Computed values

LAK on r2SCAN geometries run on low-density a-InGaZnO4 (ρ = 5.24 g/cm³), In atom (neighbours O at 2.08, 2.08, 2.17, 2.21, 2.22 and 2.48 Å; nearest metal Ga at 3.02 Å; 3.45 Å from the defect) at an O vacancy holding one H (charge 0; as H on metal; the missing O was bonded to 2 In and 1 Ga; nearest metals Ga at 2.0 Å, In at 2.3 Å, In at 2.9 Å, Ga at 3.0 Å and In at 3.5 Å) (remark: a learned potential made the glass; it may ionize in a larger cell; this form is never the stable one in HSE06) finished: N_s↑ − N_s↓ in the atom's PAW sphere = 0.007 electrons, p component of the local spin magnetization in the PAW sphere = 0.002 electrons, n_d↑ − n_d↓ in the atom's PAW sphere = 0.000 electrons